Calculated properties

| formula | space group | case | theory | remark | result |
|---|---|---|---|---|---|
| Sc4CoPd2Zn | R-3m, rhombohedral | neutral palladium-site vacancy, 32 atoms per supercell | GGA-PBEsol | - | average DOS within approximately ±0.4 eV of the Fermi level 0.691 states/eV per atom |
| Nb4Ru5Ir | P-1, triclinic | - | GGA-PBEsol | - | average DOS within approximately ±0.4 eV of the Fermi level 0.709 states/eV per atom |
| Nb2VCN2 | P3m1, trigonal | sulfur-for-carbon substitution (6-fold site), on 1 of 8 sublattice sites | r²SCAN | - | average DOS within approximately ±0.4 eV of the Fermi level 0.405 states/eV per atom |
| TlCoF6 | R-3 | Sc substituting for Co, 1 in 4 | r²SCAN | doubtful: the cells may differ in a second way, such as a distortion that only some of them made, so their differences needn't come from the stated change | average DOS within approximately ±0.4 eV of the Fermi level 0.038 states/eV per atom; spin polarisation near the Fermi level -99.63 % |
| SrMgIrGe2 | I-4m2, tetragonal | neutral germanium-on-iridium antisite, 25 atoms per supercell | r²SCAN | - | average DOS within approximately ±0.4 eV of the Fermi level 0.408 states/eV per atom |
| SnZnCrSe4 | Imma, orthorhombic | antimony-for-tin substitution, on 1 of 4 sublattice sites | GGA-PBEsol | - | average DOS within approximately ±0.4 eV of the Fermi level 0.298 states/eV per atom; spin polarisation near the Fermi level 21.46 %; total spin moment ms of the cell 10.36 Bohr magnetons; maximum spin magnetic moment on a single atom 2.708 Bohr magnetons |
| Sr2Cu3Ga4Ge | P-4m2, tetragonal | - | BEEF-vdW | - | average DOS within approximately ±0.4 eV of the Fermi level 0.399 states/eV per atom |
| Al4Ti3C6 | R-3m, rhombohedral | oxygen-for-carbon substitution (next to 3 Al and 3 Ti), doped with 4.17% oxygen | HSE | - | average DOS within approximately ±0.4 eV of the Fermi level 0.113 states/eV per atom |
| HfNb5Pd4Al6 | Amm2, orthorhombic | - | mBEEF | - | average DOS within approximately ±0.4 eV of the Fermi level 0.533 states/eV per atom |
| Si3C | P-3m1, trigonal | neutral silicon-site vacancy (next to 4 Si), 32 atoms per supercell | r²SCAN | - | average DOS within approximately ±0.4 eV of the Fermi level 0.171 states/eV per atom |
| Sr2PtZn | Amm2, orthorhombic | mercury-for-zinc substitution, on 1 of 6 sublattice sites | GGA-PBEsol | - | average DOS within approximately ±0.4 eV of the Fermi level 0.539 states/eV per atom |
| PtRh2S4 | I41/amd | neutral Xe interstitial, 28-atom cell | r²SCAN | - | average DOS within approximately ±0.4 eV of the Fermi level 0.372 states/eV per atom |
| Zr3AlN2 | P63/mmc | - | r²SCAN | - | average DOS within approximately ±0.4 eV of the Fermi level 0.412 states/eV per atom |
| Hf2Mo4CN5 | C2, monoclinic | - | HSE | - | average DOS within approximately ±0.4 eV of the Fermi level 0.294 states/eV per atom |
| Co2Al2Si | P-3m1, trigonal | lead-for-aluminum substitution, on 1 of 12 sublattice sites | HSE | - | average DOS within approximately ±0.4 eV of the Fermi level 0.406 states/eV per atom |
| rock-salt ScS | Fm-3m, cubic | selenium-for-sulfur substitution, doped with 12.5% selenium | LAK | - | average DOS within approximately ±0.4 eV of the Fermi level 0.492 states/eV per atom |
| IrRh2Al8 | P1 | - | r²SCAN | - | average DOS within approximately ±0.4 eV of the Fermi level 0.315 states/eV per atom |
| Ta5Se2 | - | neutral Ta vacancy (next to 14 Ta) in a sheet, 28-atom cell | GGA-PBEsol | - | average DOS within approximately ±0.4 eV of the Fermi level 0.749 states/eV per atom |
| PtPd2Cu9 | P4/mmm, tetragonal | neutral copper-site vacancy (site 1 of 4), 48 atoms per supercell | HSE | - | average DOS within approximately ±0.4 eV of the Fermi level 0.250 states/eV per atom |
| Ti2Ru4PtAl3 | Cm | Ga substituting for Al (next to 3 Al, 8 Ru and 3 Ti), 1 in 9 | r²SCAN | - | average DOS within approximately ±0.4 eV of the Fermi level 0.338 states/eV per atom |
| NbW5Mo2 | I4/mmm, tetragonal | neutral tungsten-site vacancy (next to 8 W), 32 atoms per supercell | HSE | - | average DOS within approximately ±0.4 eV of the Fermi level 0.409 states/eV per atom |
| Nb15Rh | Pm-3m, cubic | scandium-for-niobium substitution (site 4 of 4), on 1 of 30 sublattice sites | HISS | - | average DOS within approximately ±0.4 eV of the Fermi level 0.938 states/eV per atom |
| MoNi9Ga2 | P4/mmm, tetragonal | neutral gallium-site vacancy, 48 atoms per supercell | r²SCAN+SOC | - | average DOS within approximately ±0.4 eV of the Fermi level 0.809 states/eV per atom |
| B2 TiRu | - | lanthanum-for-titanium substitution, on 1 of 16 sublattice sites | GGA-PBEsol | - | average DOS within approximately ±0.4 eV of the Fermi level 0.390 states/eV per atom |